DFT results

Calculations on N(As) in Al5P3AsSb in R3m (1 in every 4 substituted) with DFT-r2SCAN yield an a of 3.944 Å, a unit-cell edge length c of 48.51 Å, an average distance from the dopant site to its 4 nearest neighbors of 2.026 Å and a relative change in volume per atom of -3.782 %.

Calculations on InAlTe2 in R3m with DFT-PBEsol yield a volume of 27.3 Å3/atom.

Calculations on Sb(Te) (site 1 of 2) in BaCu2Te2 in Pnma (1 in every 16 substituted) with DFT-HSE06 yield a calculated width of the largest electronic gap close to EF of 1.058 eV and a calculated highest occupied to lowest unoccupied eigenvalue gap of 0.000 eV.

With DFT-PBEsol, we obtain for WTi3C4(100) surface in I4/mmm (d_slab = 10.7 Å) a near-Fermi-level density of states (DOS, window half-width ≈ 0.2 eV) of 0.296 states/eV per atom.